Q: What does r2SCAN+SOC give for the (1 1 0) facet of PtGe₂ (No. 225) (t_film = 10.6 Å)?
A: The work function is 4.82 eV.

Q: What does HSE06 give for the (110) surface of Rh3Ni (Pmmm) (4.3 Å film) (remark: doubtful)?
A: The work function is 4.92 eV.

Task: estimate the PBEsol result for the (0 0 1) facet of Mo₅W₆Nb (No. 71) (t_film = 13.4 Å).
Answer: work function 4.71 eV

Q: What does HSE06 give for the (0 1 0) facet of BiRuSb (No. 14) (t_film = 10.2 Å)?
A: The work function is 4.60 eV.

Q: What does r²SCAN give for the (110) surface of Co4ZnGa3 (P4/mmm) (6.0 Å film) (remark: doubtful)?
A: The work function is 4.57 eV.

Q: What does v2-sregTM give for the (1 0 0) facet of AlZn₂Cu (No. 139) (t_film = 5.6 Å)?
A: The work function is 4.51 eV.

Task: estimate the optB88-vdW result for the (1 0 0) facet of GaZnNb (No. 129) (t_film = 7.3 Å).
Answer: work function 4.25 eV

Q: What does LDA give for a two-dimensional (2D) nanosheet of VZr₃S₈ (No. 166) (layer number N = 1)?
A: The work function is 6.17 eV.

Task: estimate the PBEsol result for the (010) surface of La3Co2Ga3 (C2/m) (6.5 Å film).
Answer: work function 3.41 eV

Task: estimate the PBEsol result for Sb substituting for Se in a sheet of In2S2Se (25% Sb) (remark: doubtful).
Answer: work function 5.93 eV

Task: estimate the HISS result for the (001) surface of Rh8Ni (I4/mmm) (5.6 Å film).
Answer: work function 4.97 eV

Task: estimate the r²SCAN result for the (0 1 0) facet of MnNbTaB₄ (No. 44) (t_film = 6.4 Å) (remark: doubtful).
Answer: work function 4.69 eV